First-principles data

compound & space group & system & theory & remark & energy relative to the unstrained cell [meV/atom] \\
\hline
PbZnBiCl & No. 187 & (0001) plane strained biaxially by -1% & rev-vdW-DF2 & doubtful & 2.321 \\